| Compound | Symmetry | Functional | Result |
|---|---|---|---|
| Fe2(SeO3)3 | P63/m | r2SCAN+U | EFG tensor eigenvalue V_zz for Fe 1.19 ×10²¹ V/m²; asymmetry parameter of the electric field gradient at Fe 0.00; EFG tensor eigenvalue V_zz for Se -36.3 ×10²¹ V/m²; asymmetry parameter of the electric field gradient at Se 0.04 |
| tetragonal CuAu5Si | P4/mmm | DFT (r2SCAN) | EFG tensor eigenvalue V_zz for Cu 0.54 ×10²¹ V/m²; asymmetry parameter of the electric field gradient at Cu 0.00; Cu quadrupolar coupling constant C_Q (absolute value) 2.86 MHz; frequency of the uppermost Cu NQR line 1.43 MHz; EFG tensor eigenvalue V_zz for Si 1.77 ×10²¹ V/m²; asymmetry parameter of the electric field gradient at Si 0.00 |
| tetragonal MoCo2Pt | I-4m2 | DFT (r2SCAN) | EFG tensor eigenvalue V_zz for Mo 3.08 ×10²¹ V/m²; asymmetry parameter of the electric field gradient at Mo 0.00; Mo quadrupolar coupling constant C_Q (absolute value) 1.64 MHz; frequency of the uppermost Mo NQR line 0.491 MHz |
| ErRu2P2 | I4/mmm | DFT (r2SCAN) | EFG tensor eigenvalue V_zz for Ru 0.09 ×10²¹ V/m²; asymmetry parameter of the electric field gradient at Ru 0.00; Ru quadrupolar coupling constant C_Q (absolute value) 1.00 MHz; frequency of the uppermost Ru NQR line 0.301 MHz; EFG tensor eigenvalue V_zz for P 3.59 ×10²¹ V/m²; asymmetry parameter of the electric field gradient at P 0.00 |
| orthorhombic Ra2PaF11 | Ibam | DFT (r2SCAN) | EFG tensor eigenvalue V_zz for Ra 29.3 ×10²¹ V/m²; asymmetry parameter of the electric field gradient at Ra 0.94; EFG tensor eigenvalue V_zz for Pa 42.5 ×10²¹ V/m²; asymmetry parameter of the electric field gradient at Pa 0.29 |
| tetragonal NaCe5Te8 | I-4 | r2SCAN+rVV10 | EFG tensor eigenvalue V_zz for Na 0.54 ×10²¹ V/m²; asymmetry parameter of the electric field gradient at Na 0.00; Na quadrupolar coupling constant C_Q (absolute value) 1.37 MHz; frequency of the uppermost Na NQR line 0.684 MHz |
| rhombohedral Na6OBr4 | R-3c | DFT (r2SCAN) | EFG tensor eigenvalue V_zz for Na -1.85 ×10²¹ V/m²; asymmetry parameter of the electric field gradient at Na 0.37; Na quadrupolar coupling constant C_Q (absolute value) 4.65 MHz; frequency of the uppermost Na NQR line 2.38 MHz; EFG tensor eigenvalue V_zz for O -1.46 ×10²¹ V/m²; asymmetry parameter of the electric field gradient at O 0.00 |
| Pd8InSb2 | C2/m | DFT (r2SCAN) | EFG tensor eigenvalue V_zz for In -7.17 ×10²¹ V/m²; asymmetry parameter of the electric field gradient at In 0.32; In quadrupolar coupling constant C_Q (absolute value) 134 MHz; frequency of the uppermost In NQR line 22.1 MHz; EFG tensor eigenvalue V_zz for Sb -8.45 ×10²¹ V/m²; asymmetry parameter of the electric field gradient at Sb 0.42 |
| tetragonal AgTlAt2 | I4/mcm | r2SCAN+rVV10 | EFG tensor eigenvalue V_zz for Ag -2.78 ×10²¹ V/m²; asymmetry parameter of the electric field gradient at Ag 0.00; EFG tensor eigenvalue V_zz for Tl 1.77 ×10²¹ V/m²; asymmetry parameter of the electric field gradient at Tl 0.00; EFG tensor eigenvalue V_zz for At 19.2 ×10²¹ V/m²; asymmetry parameter of the electric field gradient at At 0.40 |
| orthorhombic Zr2Rh5Sb | Pbam | DFT (r2SCAN) | EFG tensor eigenvalue V_zz for Zr -2.80 ×10²¹ V/m²; asymmetry parameter of the electric field gradient at Zr 0.07; Zr quadrupolar coupling constant C_Q (absolute value) 11.9 MHz; frequency of the uppermost Zr NQR line 3.57 MHz; EFG tensor eigenvalue V_zz for Sb 9.75 ×10²¹ V/m²; asymmetry parameter of the electric field gradient at Sb 0.69 |
| monoclinic SrCu3Si2 | C2/m | DFT (r2SCAN) | EFG tensor eigenvalue V_zz for Sr -1.92 ×10²¹ V/m²; asymmetry parameter of the electric field gradient at Sr 0.22; Sr quadrupolar coupling constant C_Q (absolute value) 14.2 MHz; frequency of the uppermost Sr NQR line 2.36 MHz |
| Mn8PoO16 | P-1 | r2SCAN+U | EFG tensor eigenvalue V_zz for Po -337 ×10²¹ V/m²; asymmetry parameter of the electric field gradient at Po 0.02 |